r²SCAN+rVV10 predicts that C11H15ClN4O (P-1, triclinic) has a n(C 2p) per atom summed over filled states of 2.7, a carbon 2p band centre (filled states only, valence band top at zero) of -4.96 eV, a n(H 1s) per atom summed over filled states of 0.7, a hydrogen 1s band centre (filled states only, valence band top at zero) of -5.20 eV, a n(O 2p) per atom summed over filled states of 4.6 and an oxygen 2p band centre (filled states only, valence band top at zero) of -3.26 eV.